With r2SCAN+rVV10, we obtain for the reaction Cl* + SiH3Cl → H* + SiH2Cl2 on Cl/Si(100)-(2×1) at one Cl per dimer atom (cell footprint 1.18 nm²) (remark: this method missed its lab check on barriers) a reaction barrier from the adsorbed state of 1.52 eV and a transition-state energy relative to the separated reactants of 1.32 eV.